## NiLa2GeO6(11-20) surface [R-3, #148]
r2SCAN results
surface energy: 1.20 J/m²

## SnTa7O(112) surface [I-4m2, #119]
r2SCAN results
surface energy: 2.11 J/m²

## Bi3Mn2SbSeS7 [P21/m], (001) surface
r2SCAN+rVV10 results
surface energy: 0.47 J/m²

## AlYO3(02-21) surface [R-3c, #167]
r2SCAN results
surface energy: 1.65 J/m²